First-principles data

Al5 Be4 Ni3 O16 (P1) by HSE06 hybrid DFT => Young's modulus calculated with HSE06 339 GPa, modulus of rigidity 135.2 GPa, Heyd–Scuseria–Ernzerhof (HSE06) bulk modulus B 229 GPa
SrLa2Al2VO9 (I4/mmm) by HSE06 hybrid DFT => Young's modulus calculated with HSE06 327 GPa, shear modulus (HSE06) 132 GPa, bulk modulus (K) 206 GPa
Mg1 O2 Ti1 (P-1) by HSE06 hybrid DFT => Young's modulus calculated with HSE06 301 GPa, shear modulus (HSE06) 127 GPa, bulk modulus (K) 161 GPa
Al1 Mn3 Na1 O8 (P2_1) by HSE06 hybrid DFT => Young's modulus calculated with HSE06 175 GPa, shear modulus (HSE06) 68 GPa, Heyd–Scuseria–Ernzerhof (HSE06) bulk modulus B 142 GPa, ratio of Young's modulus to density 40.7 GPa cm³/g